Simulation summary

formula	case	theory	remark	result
gas-phase reaction cyclo[C(CH2CH3)CH2CH2CH2CH2CH] → cyclo[C(CH2CH3)CHCH2CH2CHCH] + H2	-	PBE0-D3(BJ)	not checked against measurements	ΔH_298K of reaction 126.6 kJ/mol; molar reaction entropy at 298 K, 1 bar 127 J/(mol K)
gas-phase reaction MoBr4 → MoBr3 + Br	-	r2SCAN-D4//PBE0-D3(BJ)	not checked against measurements	ΔH_298K of reaction 301.0 kJ/mol
gas-phase reaction BiMe3 + H2O → BiMe2(OH) + CH4	-	r2SCAN-D4//PBE0-D3(BJ)	not checked against measurements	ΔH_298K for the reaction -44.7 kJ/mol
SiH2Cl2 + HN(CH3)2 → SiH2ClN(CH3)2 + HCl (gas-phase protonolysis)	-	ωB97M-V//ωB97X-D3(BJ)	-	298 K reaction enthalpy 19.7 kJ/mol; reaction free energy ΔG at 100 °C and 1 bar 27.0 kJ/mol; reaction free energy ΔG at 200 °C and 1 bar 29.2 kJ/mol; reaction free energy ΔG at 300 °C and 1 bar 31.3 kJ/mol; reaction free energy ΔG at 400 °C and 1 bar 33.4 kJ/mol
the gas-phase abstraction SiH4 + O → SiH3 + OH	-	ωB97M-V//ωB97X-D3(BJ)	-	298 K reaction enthalpy -42.7 kJ/mol; reaction free energy ΔG at 100 °C and 1 bar -55.8 kJ/mol; reaction free energy ΔG at 200 °C and 1 bar -59.4 kJ/mol; reaction free energy ΔG at 300 °C and 1 bar -63.0 kJ/mol; reaction free energy ΔG at 400 °C and 1 bar -66.6 kJ/mol
gas-phase reaction Ru(CH2CHCH2)2(cod) → RuH(CH2CHCH2)(cod) + CH2CCH2	cod: 1,5-cyclooctadiene	r2SCAN+rVV10//PBE0-D3(BJ)	not checked against measurements	ΔH_298K of reaction 228.2 kJ/mol
the gas-phase reaction Nb(OiPr)5 + NH3 → Nb(NH2)(OiPr)4 + iPrOH	-	ωB97M-V//PBE0-D3(BJ)	not checked against measurements	ΔH_298K for the reaction 51.2 kJ/mol; Gibbs energy change on reaction at 298 K and 1 bar 42 kJ/mol; Gibbs energy change on reaction at 500 K and 1 bar 33 kJ/mol; Gibbs energy change on reaction at 700 K and 1 bar 24 kJ/mol
the gas-phase ligand exchange MoO2Br2 + BCl3 → MoO2BrCl + BBrCl2	-	r2SCAN-D4//ωB97X-D3(BJ)	not checked against measurements	298 K reaction enthalpy 15.6 kJ/mol
the gas-phase reaction Hf(CH3O)3Cp + Si(OH)(CH3)(OSiH3)2 → Hf(OSi(CH3)(OSiH3)2)(CH3O)3 + CpH	second reactant: a molecular model of a silanol beside a methyl; surface modeled: a low-k organosilicate	PBE0-D3(BJ)//ωB97X-D3(BJ)	not checked against measurements	298 K reaction enthalpy -18.0 kJ/mol
gas-phase reaction NbF5 → NbF4 + F	-	r2SCAN+rVV10//PBE0-D3(BJ)	not checked against measurements	ΔH_298K of reaction 541.0 kJ/mol
gas-phase protolysis Pt(MeCp)(CH3)3 + CH3OH → Pt(CH3O)(CH3)3 + MeCpH	MeCpH: 1-methylcyclopentadiene	PW6B95-D3(BJ)//ωB97X-D3(BJ)	the same calculation in ωB97M-V missed its lab check on transition metals' reaction enthalpies	298 K reaction enthalpy 147.8 kJ/mol
gas-phase reaction Cu(dmap) + H2O → Cu(OH) + Hdmap	dmap: 1-dimethylamino-2-propoxo	PBE0-D3(BJ)	not checked against measurements	ΔH_298K for the reaction 44.4 kJ/mol; ΔS of reaction at T = 298 K and p = 1 bar 27 J/(mol K)